First-principles data

PET-OMat-S (machine-learned potential) gives MnFe2PdNi12 (R-3m) a bulk modulus B of 178 GPa.